DFT results

## Li (space group Im$\bar{3}$m, cubic)
BLYP results
longitudinal sound speed c$_l$: 5.84 km/s
shear wave velocity: 2.74 km/s
Debye characteristic temperature: 296 K
expt.: longitudinal speed of sound 6000 m/s, transverse speed of sound 2.706 km/s (cubic, 0 K), Debye temperature 335 K (referred to 0 K)

## LaAuSb$_2$ (space group P4/nmm, tetragonal)
SCAN results
longitudinal sound speed c$_l$: 3.47 km/s
shear wave velocity: 1.82 km/s
Debye characteristic temperature: 204 K